## bismuth molybdenum oxide (BiMoO$_4$) (Cmcm, No. 63), (010)-oriented surface, terminated by a half layer of O, with MoO beneath
DFT-r2SCAN results
vertical relaxation of surface oxygen (negative towards the centre of the slab): 0.30 Å

## strontium aluminum molybdenum oxide (Sr$_2$AlMoO$_6$) (I4/mmm, No. 139), (110)-oriented surface, terminated by a half layer of Sr$_2$O$_2$, with AlMoO$_4$ and Sr$_2$O$_2$ beneath
r²SCAN+U results
vertical relaxation of surface strontium (negative towards the centre of the slab): -0.31 Å
vertical relaxation of surface oxygen (negative towards the centre of the slab): -0.06 Å

## intermetallic LuNi$_4$Au (F$\bar{4}$3m, No. 216), (110)-oriented surface, terminated by a half layer of Ni, with LuNi$_2$Au beneath
DFT-r2SCAN results
vertical relaxation of surface nickel (negative towards the centre of the slab): -0.17 Å

## D022 VPt3 (I4/mmm), (001) surface, ending in half a plane of Pt over VPt
DFT-r2SCAN results
vertical relaxation of surface platinum (negative towards the centre of the slab): -0.41 Å

## Ba5TeSe4 (Immm), (105) surface, ending in Ba5TeSe4 over Ba5TeSe4
r²SCAN+rVV10 results
vertical relaxation of surface selenium (negative towards the centre of the slab): -0.06 Å
vertical relaxation of surface tellurium (negative towards the centre of the slab): 0.17 Å

## CoB$_4$O$_7$ (Cmcm, No. 63), (100)-oriented surface, O-terminated, with B beneath
r²SCAN+U results
vertical relaxation of surface oxygen (negative towards the centre of the slab): 0.06 Å

## europium carbide (EuC$_2$) (I4/mmm, No. 139), (110)-oriented surface, EuC$_2$-terminated, with EuC$_2$ beneath
DFT-r2SCAN results
vertical relaxation of surface europium (negative towards the centre of the slab): -0.09 Å
vertical relaxation of surface carbon (negative towards the centre of the slab): 0.03 Å

## calcium yttrium copper selenide (CaYCuSe$_3$) (Cmcm, No. 63), (001)-oriented surface, terminated by a half layer of CaCuSe, with Se beneath
DFT-r2SCAN results
vertical relaxation of surface calcium (negative towards the centre of the slab): -0.84 Å
vertical relaxation of surface selenium (negative towards the centre of the slab): 0.10 Å
vertical relaxation of surface copper (negative towards the centre of the slab): -0.31 Å

## titanium nitride (TiN), (110)-oriented surface, TiN-terminated, with TiN beneath
DFT-r2SCAN results
vertical relaxation of surface titanium (negative towards the centre of the slab): -0.17 Å
vertical relaxation of surface nitrogen (negative towards the centre of the slab): -0.04 Å

## orthorhombic CaTiO$_3$ (Pnma, No. 62), (001)-oriented surface, terminated by 2 O, with O beneath
DFT-r2SCAN results
vertical relaxation of surface oxygen (negative towards the centre of the slab): -0.21 Å

## Cu$_2$CdSnSe$_3$S (Cm, No. 8), (010)-oriented surface, terminated by a half layer of Cu$_2$Se$_2$, with CdSnSeS beneath
DFT-r2SCAN results
vertical relaxation of surface copper (negative towards the centre of the slab): -0.71 Å
vertical relaxation of surface selenium (negative towards the centre of the slab): 0.30 Å

## Cs$_4$B$_9$S$_9$ (P$\bar{1}$, No. 2), (001)-oriented surface, Cs-terminated, with S beneath
DFT-r2SCAN results
vertical relaxation of surface cesium (negative towards the centre of the slab): -0.08 Å

## molybdenum nitride (Mo$_2$N) (Pbcn, No. 60), (001)-oriented surface, Mo-terminated, with N beneath
DFT-r2SCAN results
vertical relaxation of surface molybdenum (negative towards the centre of the slab): -0.27 Å

## lanthanum magnesium zinc phosphide (LaMg$_2$ZnP$_3$) (P6$_3$/mmc, No. 194), (10$\bar{1}$2)-oriented surface, terminated by a half layer of P, with Mg beneath
DFT-r2SCAN results
vertical relaxation of surface phosphorus (negative towards the centre of the slab): -0.31 Å

## strontium ruthenium oxide (SrRuO$_3$) (P2$_1$/m, No. 11), (11$\bar{1}$)-oriented surface, O-terminated, with O beneath
DFT-r2SCAN results
vertical relaxation of surface oxygen (negative towards the centre of the slab): -0.23 Å

## coldwellite (Pd$_3$Ag$_2$S), (100)-oriented surface, PdAg-terminated, with PdS beneath
DFT-r2SCAN results
vertical relaxation of surface silver (negative towards the centre of the slab): -0.32 Å
vertical relaxation of surface palladium (negative towards the centre of the slab): -0.39 Å